DFT results

low-density a-InGaZnO4 (ρ = 5.53 g/cm³), O atom (bonded to 1 In, 1 Ga and 2 Zn; 3.32 Å from the defect) at interstitial H (charge +1; as a hydroxyl; nearest metals Ga at 2.4 Å, Ga at 2.5 Å, In at 2.7 Å, Ga at 2.8 Å and In at 3.5 Å) by DFT-r2SCAN (remark: not checked against measurements; a learned potential made the glass; without the cell's charged background, about 0.2 eV higher per unit of positive charge; with the core hole its sign may differ) → ΔEB(O 1s, initial state) with respect to the pristine-film O average 0.33 eV, initial-state contribution to the O 1s binding energy shift, referenced to the same atom with no defect present 0.05 eV